Calculated properties

Fe₃Ag₃O₄ (R-3m, #166), on the lattice of Ag3Au3O4 by DFT-LDA → density of electronic states g(E) within roughly 0.2 eV on either side of the Fermi level 1.247 states/eV per atom, electron spin polarization in an energy window around EF -95.67 %, highest spin moment of any atom 3.218 μB
K₂CdSnS₄ (I-4, #82) by optB88-vdW → calculated band gap 1.7 eV; vs measured: K2CdSnS4 (monoclinic): band gap = 2.2 eV
InGa₆As₅Sb₂ (Imm2, #44), at 4.5 GPa by PET-OMat-S (machine-learned potential) (remark: without LO-TO splitting) → highest Γ-point phonon frequency 270 cm⁻¹
Al3AsSb2 (Imm2) by GGA-PBEsol → calculated band gap 1.0 eV
KTaO₃ (Pm-3m, #221), +2.4% shear strain between [001] and [110] by HLE16 → calculated band gap 2.1 eV; vs measured: unstrained KTaO3 (perovskite, Pm-3m): band gap = 3.5 eV
Al₂NiSi (P6₃/mmc, #194) by r²SCAN+rVV10 → density of electronic states g(E) within roughly 0.2 eV on either side of the Fermi level 0.477 states/eV per atom
RbScIn₂I₆ (R3, #146) by GGA-PBEsol (remark: doubtful) → electron band mass 3.49 m_0
TlLiZn3O4 (Cm) by GGA-PBEsol → electron band mass 0.59 m_0
InAlGaP2Sb (Cm) by rSCAN (remark: doubtful: it includes the strain energy of another functional's geometry) → mixing enthalpy with respect to Cm InGa₂P₂Sb and Cm InAl₂P₂Sb 11.50 meV per atom
CsRbSe₂ (Pmc2₁, #26) by optB88-vdW → enthalpy of formation -1.2 eV/atom
YGaAl₂N₄ (Pmm2, #25), +3.6% uniaxial strain along [010], other dimensions held by MACE-MPA-0+D3(BJ) (machine-learned potential) → strain energy per atom 13.22 meV per atom, uniaxial stress (tension positive) 9.057 GPa
BeCd₃Se₂Te₂ (C2, #5) by r²SCAN → enthalpy of formation -0.6 eV/atom
Zr₃Pb (P6₃/mmc, #194), on the lattice of Zr3Ga by r²SCAN → avg. NN distance rNN 3.072 angstrom, average Pb-site bond length (12 nearest neighbors) 3.080 angstrom
PbCdSn₂Te₄ (P2/m, #10), -0.8% uniaxial strain along [001] by BEEF-vdW → strain energy per atom 0.297 meV per atom, uniaxial stress (tension positive) -0.326 GPa
Nb₂O₂IBr₃ (P1, #1), +3% uniaxial strain along [010] by HSE06+D3(BJ) → min. optical phonon freq. at Γ (imag. as negative) 65.70 cm⁻¹
PtPd₄Bi (C2/m, #12) by BEEF-vdW → density of electronic states g(E) within roughly 0.4 eV on either side of the Fermi level 0.792 states/eV per atom